DFT-r2SCAN run on CeC2, (110) film, about 10 Å thick, with Ca for the outermost Ce finished: N(E) within ~0.2 eV of E_F = 0.414 states/eV per atom, spin polarization near E_F = 58.01 %, maximum site-projected spin moment = 0.760 μB
DFT-r2SCAN run on intermetallic Mg₂La₃In₄ (C2/m), (001) facet, d_slab = 17.2 Å finished: N(E) within ~0.2 eV of E_F = 0.609 states/eV per atom
DFT-PBEsol run on intermetallic Ta₂W₄Mo (Cm), (010) facet, d_slab = 4.5 Å finished: N(E) within ~0.2 eV of E_F = 1.078 states/eV per atom
r2SCAN+SOC run on Hf₃Ti₂C₂N₃ (Imm2), (010) facet, d_slab = 8.9 Å (remark: doubtful) finished: N(E) within ~0.2 eV of E_F = 0.237 states/eV per atom